Computed values

amorphous InGaZnO4 (a-InGaZnO4), O atom (bonded to 1 In, 1 Ga and 2 Zn; 3.40 Å from the defect) at interstitial H (charge +1; as a hydroxyl; nearest metals Zn at 2.3 Å, Zn at 2.3 Å, Zn at 2.6 Å, Zn at 2.6 Å and In at 2.8 Å)
functional: r2SCAN
remark: not checked against measurements; a learned potential made the glass; without the cell's charged background, about 0.2 eV higher per unit of positive charge; with the core hole its sign may differ
ΔE_B(O 1s, initial state) with respect to the pristine-film O average: 0.70 eV
defect-induced initial-state shift in the O 1s binding energy of the same atom: 0.10 eV